DFT-PBEsol predicts that Sb$_\text{Si}$ (next to 6 Ni, 1 Ru and 6 Si) in Ni$_{3}$RuSi$_{4}$ (R3, no. 146) (1/16 substitution) has a substitutional energy of 2.30 eV.